Simulation summary

## BiGeSbSe4 in Pm, no. 6, Pm order with 67% unlike pairs
rev-vdW-DF2 results
V/N: 27 Å³ per atom

## ordered Zn0.6Hg0.4Se0.2Te0.8 in R3m, no. 160
SevenNet-0 (machine-learned potential) results
Voigt–Reuss–Hill shear modulus: 12.02 GPa
E_VRH: 32.76 GPa
elastic stiffness constant C11: 56.36 GPa
elastic stiffness constant C12: 30.71 GPa
elastic stiffness constant C13: 29.07 GPa
elastic stiffness constant C33: 67.50 GPa